Computed values

* monoclinic hafnium oxide [P2_1/c, monoclinic], sulfur-on-oxygen substitution complexed with a carbon-on-oxygen substitution, charge state +2, 3-fold coordinated O site, C1 symmetry: RPBE at r²SCAN's lattice (remark: the structure may be metastable in r2SCAN) C–O bond length at the defect 1.529 angstrom
* O2 adsorbed on the Rh (211) facet: rev-vdW-DF2 (remark: some starts fell apart, so it may be short-lived) shortest adsorbate-to-substrate O–Rh bond distance 1.93 angstrom, intra-adsorbate O–O bond length 1.38 angstrom
* alpha-cristobalite SiO2 (101) surface carrying 4.9 × 10¹⁴ single silanols/cm², band of the rock of CH2 bonded to C and Si (the lower in wavenumber of 2 such; one mode per cell) at the reacting site after the step O-H* + Si(nPr)(OMe)3 → O-Si(nPr)(OMe)2* + MeOH, A_cell = 1.6 nm²: r²SCAN+rVV10 (remark: such values missed their lab check in r2SCAN+rVV10; the product may have lower forms) harm. freq. 711 cm-1
* CC(O)O adsorbed on the Ir (211) facet: r²SCAN+rVV10//rev-vdW-DF2 (remark: the same calculation in rev-vdW-DF2 missed its lab check) E_form (ref. CH4(g), H2O(g), H2(g)) 2.84 eV
* aqueous cleavage of the Si-O bond of SiF3-OSO2OH (a cluster model of SiO2 in sulfuric acid) by HF, extra explicit waters: 3, etchant: 1 M, mechanism: associative: r²SCAN-D4/SMD//B3LYP-D4 (remark: this method missed its lab check; no saddle was found, so a constrained structure stands in for it) relative Gibbs energy of TS2 (Si-O cleavage and H transfer, 25 °C, separated reactants = 0) -57.5 kJ mol⁻¹
* gas-phase ion-pair formation e⁻ + HfH(NMe2) → Hf(NMe2)⁺ + H⁻ + e⁻: PBE0-D3(BJ)//ωB97X-D3(BJ) (remark: not checked against measurements; the spin-orbit correction may lower a closed shell slightly too much) minimum energy thermochemically required for the reaction at 0 K 8.17 eV
* LiNbO3-type lithium tantalate, zinc in an interstitial position: DFT-r2SCAN (remark: a lower state may be missing) no. of unpaired electrons for defect charge +1 1
* the reaction NiCp2* + H* → Ni(Cp)* + CpH* on Ni/Si-terminated NiSi(111): rev-vdW-DF2 (remark: the surface itself rearranges; the saddle is only one stage's, and another may be higher; DFT didn't follow the whole path) breaking Ni-C bond distance at the TS 1.92 angstrom, d(C–H) at the transition state for the incipient bond 1.57 angstrom, magnitude of the TS imaginary frequency with the slab atoms held fixed 907 cm-1, net adsorbate charge at the transition state from Bader analysis -1.40 e, E_ZPE(TS) − E_ZPE(IS) -0.11 eV